Calculated properties

| Formula | Symmetry | System | Functional | Result |
|---|---|---|---|---|
| FeIr4Al3 | P4/mmm | - | r2SCAN+rVV10 | volume 13.4 Å³ per atom |
| S | P3221 | +4.5% biaxial strain in the (11-20) plane | GW (G₀W₀@r2SCAN) | computed minimum direct band gap 3.748 eV |
| HfTiSi | P4/nmm | - | DFT (LDA) | ΔH_f -0.48 eV/atom |
| Cd4Cu3 | I4/mmm | - | DFT-PBEsol | DOS near E_F (about ±0.2 eV) 0.260 states/eV per atom |